Simulation summary

formula & space group & system & functional & remark & result & measured \\
\hline
Ge4SnSiN8 & R3m & +0.5% biaxial strain in the (0001) plane & DFT (PBEsol) & - & strain component in the direction normal to (0001) -0.188 % & - \\
Ni3Au3Sn2 & Pmm2 & - & PET-OMat-S (machine-learned potential) & without LO-TO splitting & highest Γ-point phonon frequency 198 cm^-1 & - \\
thortveitite-type indium germanate & - & -1.5% biaxial strain in the (001) plane & PET-OMat-S (machine-learned potential) & - & E_strain 3.331 meV per atom; mean in-plane normal stress in the tension-positive convention -2.715 GPa & - \\
tungsten ditelluride & R3m & - & optB88-vdW & - & G_Hill 23.49 GPa; aggregate Young's modulus Y (VRH) 58.11 GPa; elastic constant C11 123.7 GPa; elastic constant C12 30.37 GPa; elastic constant C13 12.37 GPa & WTe2 (Pmn21): Young's modulus = 149.1 GPa (monolayer) \\